Simulation summary

- Ta2WS5Se [Cm, #8], N_S center (site 3 of 3), 1/20 substitution: r2SCAN+SOC density of states N(E) averaged over approximately EF ± 0.4 eV 0.430 states/eV per atom
- Hf2TiSe2Te4 [C2/m, #12], 2D sheet, 2-layer: vdW-DF3-opt2 cleaving energy 0.35 J m⁻²
- Ga3N2P [Imm2, #44], (100) facet, film thickness 6.8 Å: DFT-PBEsol surface energy γ 1.07 J m⁻²
- Ca2AgGaN [P2_1/m, #11], (001) facet, film thickness 14.7 Å: vdW-DF-C09 (remark: doubtful: it includes the strain energy of another functional's geometry) surface energy γ 0.92 J m⁻²